DFT results

Q: What does r2SCAN meta-GGA give for CaCdSn₂P₄ [No. 82] (remark: without LO-TO splitting)?
A: The highest Γ-point phonon frequency is 347 cm^-1.

Task: estimate the DFT (PBEsol) result for CsKRb₂Br₄F₄ [No. 38].
Answer: volume per atom 26.7 Å³ per atom

Task: estimate the MACE-MPA-0 (machine-learned potential) result for HfSi₂GeSe₈ [No. 35].
Answer: ΔHf -0.29 eV per atom

Task: estimate the DFT (PBEsol) result for Sn₂TiO₄ [No. 135].
Answer: volume per atom 15.2 Å³ per atom